Formula	Space group	System	Method	Cleavage energy [J/m^2]
SnO	Pca21, orthorhombic	2D slab, 2 ML	rVV10	0.43
Zr4SnSe10	C2/m, monoclinic	2D slab, 1L	rVV10	0.38